First-principles data

Calculations on a surface Hf atom (bonded to 6 O, and to N of the adsorbate; 1.0 Å below the adsorbate-free surface's top heavy atom; one of 2 alike) beside the adsorbed product of the step O-H* + ZrCp(NMe2)3 → O-Zr(C5H5)(NMe2)2* + HNMe2 on hydroxylated (001) face of monoclinic-phase HfO2 bearing 7.6 bridging OH groups per square nanometer (at a coverage of 0.95/nm²) with r2SCAN ΔSCF on r2SCAN+rVV10 geometries (remark: its lab check passed, but had no case like this; its calibration, in a metal, may not carry over; the product may have lower forms; less sure for a transition metal in a compound) yield a BE(Hf 4f7/2) relative to E_vac of the surface prior to adsorption (single-line experimental calibration) of 21.47 eV.